HSE06 on r2SCAN geometries predicts that an O atom (bonded to 1 In, 1 Ga and 2 Zn; 2.90 Å from the defect) at an O vacancy holding two H (charge 0; as two H on metals; the missing O was bonded to 2 In, 1 Ga and 1 Zn; nearest metals Ga at 1.7 Å, Zn at 2.0 Å, In at 2.2 Å, In at 2.6 Å and Zn at 3.3 Å) in InGaZnO4 (amorphous, quench rate = 3 K/ps) (remark: such values missed their lab check; a learned potential made the glass) has a ¹⁷O NMR quadrupolar coupling parameter C_Q of 2.33 MHz.